Calculated properties

formula, system, method, remark, "vertical transition energy for radiative electron capture, initial charge state 0 [eV]", "E_opt (vertical), electron photoionization to the conduction band from charge -1 [eV]", vertical photoluminescence energy for hole capture at charge -1 [eV], "vertical optical ionization energy, hole to the valence band, initial charge state 0 [eV]"
Si, "silicon vacancy (VSi), total magnetic moment 0 μB for q = 0 and 1 μB for q = -1", HSE06, the spin is unsure; such energies were too low in their lab check, 0.15, 0.55, 0.59, 0.99